1. Rb2PdF3I (space group Amm2): r2SCAN (remark: doubtful) one-third of the trace of the high-frequency dielectric tensor 3.048, long-wavelength index of refraction (isotropic average) 1.746
2. tetragonal NiPt2Rh (space group #123): optPBE-vdW total magnetic moment per atom 0.34 μB per atom
3. tetragonal ScZrV2P2 (space group #107): r2SCAN+SOC computed bandgap energy 0.00 eV
4. orthorhombic LaYW2N6 (space group #38): PBEsol volume 14.1 A^3/atom
5. Sc2O2S (space group P-3m1), +3% biaxial strain in the (0001) plane, other dimensions held: MACE-MPA-0+D3(BJ) (machine-learned potential) strain energy per atom 23.14 meV/atom, mean in-plane stress σ∥ (positive = tensile) 8.758 GPa
6. Ti4IrRh (space group P4/mmm): r2SCAN density of states within about 0.2 eV of the Fermi energy 0.389 states/eV per atom, Drude ħω_p (rms average over x, y and z) 3.788 eV, ħω_p,ab 4.101 eV, unscreened plasma frequency along c 3.065 eV, orientation-averaged ρλ product 16.23 10⁻¹⁶ Ω m², ρλ perpendicular to the c-axis 13.92 10⁻¹⁶ Ω m²
7. tetragonal ZrInZn2 (space group #119): PBEsol (remark: without LO-TO splitting) maximum zone-center phonon frequency (no LO-TO splitting) 194 cm⁻¹
8. tetragonal SrCu3Ga (space group #107): MACE-MPA-0 (machine-learned potential) volume 18.9 A^3/atom
9. TaIn (space group P213): TM density of states within about 0.2 eV of the Fermi energy 0.860 states/eV per atom
10. monoclinic Na2ScSbS4 (space group #10): revTPSS (remark: doubtful: it includes the strain energy of another functional's geometry) formation energy per atom -1.27 eV atom⁻¹
11. MgHg4Se5 (space group R3m): B3LYP+SOC computed min. direct gap 0.245 eV
12. tetragonal MgCdPb2P4 (space group #82): PBEsol volume 26.4 A^3/atom
13. orthorhombic Y5AlN6 (space group #65), on the lattice of Sc5AlN6: HSE06 lowest ω_opt(Γ) (< 0 if imaginary) -274.4 cm⁻¹
14. monoclinic ordered Sc0.25Al0.75N (space group #6), +3% biaxial strain in the (100) plane, other dimensions held: r2SCAN strain energy per atom 27.44 meV/atom, mean in-plane stress σ∥ (positive = tensile) 12.40 GPa
15. monoclinic Sr2ZrSnO6 (space group #6): HSE06 (remark: doubtful) reciprocal of the direction-averaged inverse hole effective mass 5.006 m_0
16. rhombohedral In3As2 (space group #166): MS-B86bl volume 24.4 A^3/atom
17. orthorhombic Ba2PtAu (space group #38): optB86b-vdW (remark: doubtful: it includes the strain energy of another functional's geometry) formation energy per atom -0.78 eV atom⁻¹
18. orthorhombic RbMgCuSe2 (space group #67): r2SCAN density 4.045 g/cm³, average nearest-neighbor distance ⟨dNN⟩ 2.586 angstrom, lattice parameter along the a axis 6.414 angstrom, length of lattice vector b 14.38 angstrom, unit cell dimension c 5.899 angstrom, ⟨dNN⟩ (Rb site, 6-fold coordination) 3.654 angstrom
19. rhombohedral InAlPAs (space group #160), +1% biaxial strain in the (0001) plane: GFN1-xTB (tight binding) strain energy per atom 1.741 meV/atom, mean in-plane stress σ∥ (positive = tensile) 1.174 GPa
20. P2Se3 (space group P21/m): PET-OMAD-S (machine-learned potential) bulk modulus 19 GPa
21. tetragonal TlAgSe (space group #129): LDA (remark: without LO-TO splitting) maximum zone-center phonon frequency (no LO-TO splitting) 151 cm⁻¹
22. tetragonal MgScV2N (space group #123): r2SCAN formation energy per atom -0.53 eV atom⁻¹
23. rhombohedral Al2NP (space group #160): PBEsol lowest ω_opt(Γ) (< 0 if imaginary) 148.0 cm⁻¹
24. BiGaO3 (space group Cm): rev-vdW-DF2 volume 13.1 A^3/atom